DFT results

- previously adsorbate-free (10-10) face of AlN loaded with 9.7 HF per square nanometer, 0.93 nm² cell: r²SCAN+rVV10 (remark: a rebuilt layer, which a real surface needn't reach; from a provisional projection) mean ICOHP per F–Al bond, added F with 1 Al neighbours -7.40 eV, mean ICOBI per F–Al bond, added F with 1 Al neighbours 0.60